Relaxed structures from a DFT study of SiH3CH3 adsorbed on Si-terminated TaSi2(10-12) precovered with 17.7 Ta per nm²

They can include metastable forms and reference structures, such as a clean host or a free molecule. Learned potentials proposed many of the starting structures, and made any amorphous part.

A slab (CH6Si61Ta54), relaxed in rev-vdW-DF2 with the first 45 atoms held:
122
Lattice="14.3049 0 0 -4.6427 10.6756 0 0 0 27.5" pbc="T T F"
Si 10.787 1.638 6
Si 6.519 2.264 6.038
Si -0.298 5.197 6
Si 9.74 5.822 6.038
Si 2.923 8.755 6
Si -1.344 9.381 6.038
Si 13.721 0.529 6.488
Si 2.636 4.087 6.488
Si 5.857 7.646 6.488
Ta 8.317 0.564 6.88
Si 4.068 1.101 6.86
Ta 11.538 4.123 6.88
Si 7.289 4.66 6.86
Ta 0.454 7.681 6.88
Si 10.509 8.218 6.86
Ta 0.257 3.004 7.31
Ta 3.478 6.563 7.31
Ta 6.698 10.121 7.31
Ta 1.67 0.107 7.74
Ta 4.891 3.665 7.74
Ta 8.112 7.224 7.74
Si 9.069 3.049 7.759
Si -2.015 6.607 7.759
Si 1.205 10.166 7.759
Si 12.182 1.921 8.132
Si 1.098 5.48 8.132
Si 4.319 9.038 8.132
Si 6.761 2.045 8.581
Si 2.493 2.671 8.62
Si 9.981 5.604 8.581
Si 5.714 6.229 8.62
Si -1.103 9.162 8.581
Si 8.935 9.788 8.62
Si 9.695 0.936 9.069
Si -1.389 4.494 9.069
Si 1.831 8.053 9.069
Si 0.042 1.508 9.442
Si 3.263 5.067 9.442
Si 6.483 8.625 9.442
Ta 4.291 0.971 9.461
Ta 7.512 4.53 9.461
Ta 10.733 8.088 9.461
Ta 10.536 3.411 9.891
Ta -0.548 6.97 9.891
Ta 2.672 10.528 9.891
Ta 11.951 0.494 10.339
Ta 0.862 4.044 10.347
Ta 4.088 7.614 10.318
Si 5.031 3.442 10.358
Si 8.26 7.001 10.354
Si -2.835 10.564 10.362
Si 8.153 2.335 10.719
Si 11.357 5.889 10.714
Si 0.305 9.448 10.687
Si 1.721 6.587 11.141
Si 2.735 2.432 11.207
Si 12.792 3.005 11.215
Si 5.948 5.991 11.185
Si 9.186 9.556 11.193
Si 4.921 10.156 11.172
Si 5.687 1.305 11.635
Si -2.174 8.397 11.614
Si 8.882 4.85 11.67
Si 10.288 1.932 12.027
Si -0.822 5.511 12.021
Si 2.448 9.038 11.984
Ta 3.493 4.914 12.088
Ta 6.702 8.474 12.06
Ta 0.318 1.365 12.168
Ta 3.371 0.186 12.412
Ta 6.549 3.77 12.435
Ta 9.76 7.32 12.447
Ta 7.949 0.824 12.8
Ta 11.156 4.428 12.822
Ta 0.122 7.941 12.753
Si 4.208 7.38 12.947
Si 12.043 0.23 12.977
Si 1.037 3.964 12.951
Si 6.79 6.284 13.537
Si 10.047 9.719 13.539
Si 3.459 2.701 13.633
Si 12.804 2.801 13.794
Si 1.951 6.541 13.788
Si 5.135 10.041 13.822
Ta -2.097 8.362 14.233
Ta 5.61 1.37 14.283
Ta 8.813 4.922 14.346
Ta -0.664 5.435 14.549
Ta 2.585 9.091 14.511
Ta 10.443 1.843 14.582
Si 7.734 2.71 14.6
Si -0.058 9.79 14.577
Si 10.882 6.33 14.663
Ta 2.116 0.523 14.849
Ta 5.148 4.434 14.826
Ta 8.272 8.076 14.879
Ta 13.323 0.619 15.148
Ta 5.439 7.941 15.133
Ta 0.549 2.799 15.208
Ta 2.361 4.581 15.218
Ta 8.302 0.56 15.926
Ta 11.512 4.129 15.867
Ta 0.527 7.632 15.919
Ta 3.334 6.82 16.101
Ta 6.566 10.131 16.117
Ta -3.909 9.046 16.218
Ta 3.836 2.16 16.264
Ta 6.987 5.81 16.341
Ta -1.989 6.842 16.729
Ta 1.187 10.487 16.721
Ta 9.053 3.311 16.804
Ta 6.373 2.658 16.856
Ta -1.372 9.6 16.907
Ta 9.631 6.182 16.981
H 6.667 5.942 18.198
Si 7.972 4.86 18.586
H 8.981 3.439 18.69
H 9.144 6.09 18.853
C 7.429 4.71 20.381
H 6.598 3.993 20.463
H 7.084 5.682 20.762
H 8.257 4.351 21.007

A slab (CH6Si61Ta54), relaxed in rev-vdW-DF2 with the first 45 atoms held:
122
Lattice="14.3049 0 0 -4.6427 10.6756 0 0 0 27.5" pbc="T T F"
Si 10.787 1.638 6
Si 6.519 2.264 6.038
Si -0.298 5.197 6
Si 9.74 5.822 6.038
Si 2.923 8.755 6
Si -1.344 9.381 6.038
Si 13.721 0.529 6.488
Si 2.636 4.087 6.488
Si 5.857 7.646 6.488
Ta 8.317 0.564 6.88
Si 4.068 1.101 6.86
Ta 11.538 4.123 6.88
Si 7.289 4.66 6.86
Ta 0.454 7.681 6.88
Si 10.509 8.218 6.86
Ta 0.257 3.004 7.31
Ta 3.478 6.563 7.31
Ta 6.698 10.121 7.31
Ta 1.67 0.107 7.74
Ta 4.891 3.665 7.74
Ta 8.112 7.224 7.74
Si 9.069 3.049 7.759
Si -2.015 6.607 7.759
Si 1.205 10.166 7.759
Si 12.182 1.921 8.132
Si 1.098 5.48 8.132
Si 4.319 9.038 8.132
Si 6.761 2.045 8.581
Si 2.493 2.671 8.62
Si 9.981 5.604 8.581
Si 5.714 6.229 8.62
Si -1.103 9.162 8.581
Si 8.935 9.788 8.62
Si 9.695 0.936 9.069
Si -1.389 4.494 9.069
Si 1.831 8.053 9.069
Si 0.042 1.508 9.442
Si 3.263 5.067 9.442
Si 6.483 8.625 9.442
Ta 4.291 0.971 9.461
Ta 7.512 4.53 9.461
Ta 10.733 8.088 9.461
Ta 10.536 3.411 9.891
Ta -0.548 6.97 9.891
Ta 2.672 10.528 9.891
Ta 11.951 0.489 10.336
Ta 0.866 4.045 10.347
Ta 4.087 7.616 10.325
Si 5.031 3.441 10.354
Si 8.267 7.004 10.353
Si -2.835 10.558 10.363
Si 8.147 2.33 10.722
Si 11.361 5.897 10.706
Si 0.302 9.446 10.697
Si 2.736 2.431 11.21
Si 12.803 2.993 11.187
Si 5.946 5.992 11.184
Si 1.716 6.598 11.154
Si 9.185 9.554 11.201
Si 4.914 10.157 11.182
Si 5.689 1.304 11.64
Si 8.887 4.842 11.642
Si -2.187 8.39 11.638
Si 10.291 1.917 12.017
Si -0.814 5.503 12.012
Si 2.445 9.045 12.001
Ta 3.495 4.92 12.084
Ta 6.702 8.474 12.053
Ta 0.321 1.365 12.162
Ta 3.368 0.19 12.415
Ta 6.537 3.774 12.43
Ta 9.748 7.312 12.472
Ta 7.959 0.837 12.825
Ta 11.166 4.396 12.765
Ta 0.103 7.944 12.772
Si 12.025 0.229 12.976
Si 1.041 3.958 12.955
Si 4.203 7.381 12.961
Si 6.887 6.291 13.503
Si 3.499 2.733 13.62
Si 10.041 9.75 13.554
Si 12.804 2.789 13.755
Si 1.946 6.552 13.791
Si 5.124 10.007 13.857
Ta 5.609 1.38 14.291
Ta 8.9 4.907 14.296
Ta -2.159 8.371 14.288
Ta -0.643 5.456 14.536
Ta 2.587 9.099 14.534
Ta 10.4 1.856 14.575
Si 7.694 2.772 14.624
Si 11.023 6.192 14.636
Si -0.091 9.8 14.582
Ta 2.119 0.569 14.846
Ta 5.163 4.51 14.823
Ta 8.315 8.127 14.892
Ta 13.283 0.657 15.15
Ta 5.514 7.864 15.118
Ta 0.528 2.813 15.226
Ta 2.361 4.584 15.216
Ta 8.292 0.62 15.94
Ta 11.662 3.996 15.919
Ta 0.521 7.644 15.927
Ta 3.343 6.821 16.082
Ta 6.568 10.089 16.119
Ta 7.15 5.714 16.247
Ta 3.828 2.192 16.256
Ta -3.936 9.205 16.268
Ta 1.171 10.509 16.711
Ta 9.058 3.306 16.795
Ta -1.959 6.889 16.75
Ta 6.37 2.653 16.879
Ta 9.679 6.221 16.902
Ta -1.374 9.649 16.943
H 12.2 3.507 17.681
Si 11.007 4.52 18.395
H 9.924 5.818 18.743
H 9.038 2.605 18.849
C 9.949 3.131 19.264
H 10.628 2.312 19.541
H 11.948 4.894 19.509
H 9.556 3.615 20.17

A slab (CH6Si61Ta54), relaxed in rev-vdW-DF2 with the first 45 atoms held:
122
Lattice="14.3049 0 0 -4.6427 10.6756 0 0 0 27.5" pbc="T T F"
Si 10.787 1.638 6
Si 6.519 2.264 6.038
Si -0.298 5.197 6
Si 9.74 5.822 6.038
Si 2.923 8.755 6
Si -1.344 9.381 6.038
Si 13.721 0.529 6.488
Si 2.636 4.087 6.488
Si 5.857 7.646 6.488
Ta 8.317 0.564 6.88
Si 4.068 1.101 6.86
Ta 11.538 4.123 6.88
Si 7.289 4.66 6.86
Ta 0.454 7.681 6.88
Si 10.509 8.218 6.86
Ta 0.257 3.004 7.31
Ta 3.478 6.563 7.31
Ta 6.698 10.121 7.31
Ta 1.67 0.107 7.74
Ta 4.891 3.665 7.74
Ta 8.112 7.224 7.74
Si 9.069 3.049 7.759
Si -2.015 6.607 7.759
Si 1.205 10.166 7.759
Si 12.182 1.921 8.132
Si 1.098 5.48 8.132
Si 4.319 9.038 8.132
Si 6.761 2.045 8.581
Si 2.493 2.671 8.62
Si 9.981 5.604 8.581
Si 5.714 6.229 8.62
Si -1.103 9.162 8.581
Si 8.935 9.788 8.62
Si 9.695 0.936 9.069
Si -1.389 4.494 9.069
Si 1.831 8.053 9.069
Si 0.042 1.508 9.442
Si 3.263 5.067 9.442
Si 6.483 8.625 9.442
Ta 4.291 0.971 9.461
Ta 7.512 4.53 9.461
Ta 10.733 8.088 9.461
Ta 10.536 3.411 9.891
Ta -0.548 6.97 9.891
Ta 2.672 10.528 9.891
Ta 4.079 7.615 10.282
Ta 11.948 0.482 10.362
Si 5.026 3.448 10.366
Ta 0.868 4.061 10.354
Si 8.246 7.006 10.364
Si -2.842 10.568 10.378
Si 8.167 2.312 10.679
Si 11.391 5.884 10.671
Si 0.26 9.44 10.688
Si 2.749 2.467 11.233
Si 12.829 2.997 11.189
Si 5.964 5.979 11.161
Si 1.713 6.592 11.18
Si 9.188 9.55 11.215
Si 4.931 10.132 11.203
Si 5.666 1.293 11.625
Si 8.921 4.836 11.592
Si -2.175 8.403 11.641
Si 10.27 1.944 12.037
Si -0.812 5.532 12.018
Si 2.36 9.101 11.959
Ta 0.313 1.357 12.209
Ta 3.531 4.933 12.17
Ta 6.719 8.442 12.178
Ta 3.35 0.197 12.428
Ta 6.608 3.714 12.381
Ta 9.814 7.274 12.409
Ta 11.187 4.401 12.746
Ta 7.939 0.871 12.796
Si 4.12 7.556 12.774
Ta 0.095 7.968 12.81
Si 12.073 0.333 12.99
Si 1.089 4.047 12.972
Si 6.729 6.074 13.493
Si 3.232 2.687 13.746
Si 9.782 9.666 13.652
Si 12.864 2.895 13.788
Si 1.941 6.614 13.939
Si 4.888 9.869 13.854
Ta 8.896 4.717 14.227
Ta 5.513 1.301 14.252
Ta -2.312 8.337 14.283
Ta -0.676 5.438 14.541
Ta 2.396 9.164 14.495
Ta 10.374 1.823 14.574
Si 10.931 6.142 14.649
Si 7.599 2.666 14.685
Si -0.277 9.792 14.67
Ta 1.939 0.476 14.824
Ta 5.214 4.154 14.767
Ta 8.443 7.495 14.794
Ta 5.124 7.421 15.019
Ta 13.374 0.909 15.213
Ta 0.692 2.966 15.234
Ta 6.939 9.71 15.249
Ta 2.62 4.78 15.404
Ta 8.22 0.51 15.933
Ta 11.586 4 15.905
Ta 0.351 7.622 15.955
Ta 7.113 5.395 16.243
Ta 3.75 2.034 16.293
Ta 10.052 9.126 16.337
Ta 2.939 7.476 16.523
Ta 9.05 3.241 16.742
Ta -2.059 6.779 16.834
Ta 1.096 10.457 16.754
Ta 9.593 5.997 16.945
Ta 6.323 2.515 16.953
Ta -1.606 9.612 16.992
H 9.697 9.284 18.193
Si -3.315 8.232 18.631
H -2.132 6.977 18.733
H -1.449 10.266 19.06
C -2.248 9.614 19.523
H 10.209 7.662 19.786
H -2.96 10.335 19.949
H -1.703 9.101 20.328
